DFT results

Calculations on W2FeB2 (Immm) with r2SCAN yield a volume dependence of the magnetic moment, ∂ln m/∂ln V of 3.73 and a bulk modulus of elasticity of 315 GPa.

Calculations on Sc2MgN (P63/mmc) with r2SCAN yield a volume dependence of the magnetic moment, ∂ln m/∂ln V of 0.16 and a bulk modulus of elasticity of 78.3 GPa.

With r²SCAN+U, we obtain for Rb3Ag2NiF9 (P-3m1) a volume dependence of the magnetic moment, ∂ln m/∂ln V of 0.19 and a bulk modulus of elasticity of 72.0 GPa.

With r2SCAN, we obtain for Ni3Cu (Pm-3m) a volume dependence of the magnetic moment, ∂ln m/∂ln V of 1.03 and a bulk modulus of elasticity of 206 GPa.

With r2SCAN, we obtain for ZrCoRhSn (F-43m) a volume dependence of the magnetic moment, ∂ln m/∂ln V of 0.46 and a bulk modulus of elasticity of 168 GPa.

With r2SCAN, we obtain for Ba3Zn4Sn2 (C2/m) a volume dependence of the magnetic moment, ∂ln m/∂ln V of 1.23 and a bulk modulus of elasticity of 35.8 GPa.

Calculations on TmCr4Al8 (I4/mmm) with r2SCAN (remark: 4f moments left out) yield a volume dependence of the magnetic moment, ∂ln m/∂ln V of 1.04 and a bulk modulus of elasticity of 97.8 GPa.

With r2SCAN, we obtain for Ce2NiGa10 (I4/mmm) a volume dependence of the magnetic moment, ∂ln m/∂ln V of 0.33 and a bulk modulus of elasticity of 80.6 GPa.

With r²SCAN+rVV10, we obtain for ordered Ba1.5Sr0.5Cu (C2/m) a volume dependence of the magnetic moment, ∂ln m/∂ln V of -0.45 and a bulk modulus of elasticity of 11.6 GPa.

With r2SCAN, we obtain for ScTi2SnC (P4/mmm) a volume dependence of the magnetic moment, ∂ln m/∂ln V of 5.33 and a bulk modulus of elasticity of 124 GPa.

Calculations on LaY2Ni (Pnma) with r2SCAN yield a volume dependence of the magnetic moment, ∂ln m/∂ln V of 0.60 and a bulk modulus of elasticity of 45.6 GPa.

With r2SCAN, we obtain for W6Mn7 (R-3m) a volume dependence of the magnetic moment, ∂ln m/∂ln V of 2.68 and a bulk modulus of elasticity of 184 GPa.